DFT results

When Mo2WTaSi8 in Cmm2, #35 (P = 1.5 GPa) is calculated with DFT-PBE, the volume is 13.8 Å³/atom.
When SnTiSr2O6 in P4/mmm, #123 (same cell size and shape as Ba2TiSnO6) is calculated with PBEsol+U, the mean electron effective mass is 0.31 m_e.